Simulation summary

Formula; Space group; System; expt.; Functional; Remark; ΔHf [eV atom⁻¹]
BiScSe₂Te; -; 2D form; -; DFT (LDA); doubtful: it includes the strain energy of another functional's geometry; -0.88
AlBN₂; P3m1; -; -; DFT (PBEsol); -; -1.07
AlCuCoV; P4mm; -; -; DFT (r2SCAN); doubtful: it includes the strain energy of another functional's geometry; -0.20
indium(II) telluride (InTe); -; 2D form; -; PET-MAD-S 1.6+D3(BJ) (machine-learned potential); -; -0.39
Ni₃Cr; Pmmn; -; -; DFT (r2SCAN); "not the ground state; doubtful: it includes the strain energy of another functional's geometry"; 0.08
Sr2TaSnO6; P4/mmm; -; -; MACE-MPA-0 (machine-learned potential); -; -2.68
ordered ThPSe₀.₅S₀.₅; P2₁/m; 2 + 2 superlattice; -; DFT (PBEsol); -; -1.56
Re₄Nb₂TiTa; P2₁/m; 2 + 2 superlattice; -; DFT (r2SCAN); -; -0.27
BiGaSb₂Se₆; P1; 2 + 2 superlattice; -; MACE-MPA-0 (machine-learned potential); -; -0.31
ordered In₀.₅Ga₀.₅Se₀.₅Te₀.₅; -; 2D form; -; optB88-vdW; doubtful: it includes the strain energy of another functional's geometry; -0.35
tantalum disulphide (TaS₂); -; 2D form; -; DFT (LDA); doubtful: it includes the strain energy of another functional's geometry; -1.18
gallium(III) phosphate (GaPO₄); I4̄; -; GaPO4 (trigonal, P3121): formation enthalpy = -1413 kJ/mol; SevenNet-0+D3(BJ) (machine-learned potential); -; -2.17
InScY; P3m1; 4 + 4 superlattice; -; vdW-DF2; doubtful: it includes the strain energy of another functional's geometry; -0.23
Ag2GaAlS4; I-4; -; -; PET-OMAD-S (machine-learned potential); -; -0.64
MoZnSrBaO₆; R3̄m; 2 + 2 superlattice; -; DFT (LDA); -; -2.72
SnSSe; -; 2D form; -; r²SCAN+D3(BJ); -; -0.44
TaInS2; P-6m2; -; -; DFT (PBEsol); -; -0.94
CsCl-type MgLi; -; -; -; DFT (PBEsol); -; -0.06
VZrHfN₃; P3m1; -; -; PET-OMat-S (machine-learned potential); -; -1.52
In₂Al₂P₂BiSb; Pm; 1 + 1 superlattice; -; DFT (PBE); -; -0.09
ordered Hf₀.₅Zr₀.₅VSiGe; Pmm2; 2 + 2 superlattice; -; MACE-MPA-0 (machine-learned potential); doubtful: it relaxed to a cell whose proportions differ from the given one's by over 8%; -0.32
Sn₂CuAg₅; Pmm2; -; -; DFT (PBE); -; 0.01
V₄C₂AsP; P6̄m2; 1 + 1 superlattice; -; DFT (PBEsol); -; -0.72
Ni₂Pt₂Co; R3m; -; -; DFT (PBEsol); -; -0.01